DFT results

The (001) facet of Co4PtGa5 (space group P4/mmm) was studied in r2SCAN, where its electron work function equals 4.8 eV. Within r2SCAN, the (210) facet of NbTc2Ge (space group Fm-3m) is found to have an electron work function of 4.0 eV. Within r2SCAN, the (100) facet of NiZnAl4 (space group P4/mcc) (without spin polarization) is found to have an electron work function of 4.4 eV. The (53-1) facet of MnFe6Co2 (space group C2/m) was studied in r2SCAN, where its electron work function equals 4.1 eV. Within r2SCAN+rVV10, the (0001) facet of PtHg2 (space group P-3m1) is found to have an electron work function of 4.4 eV. The (21-32) facet of Tm5Pb3Ge (space group P6_3/mcm) was studied in PBEsol, where its electron work function equals 3.6 eV. The (103) facet of CaAu2Si2 (space group I4/mmm) was studied in PBEsol, where its electron work function equals 4.3 eV. The (103) surface of Fe3Ni (space group P4/mmm) was studied in r2SCAN, where its electron work function equals 4.6 eV.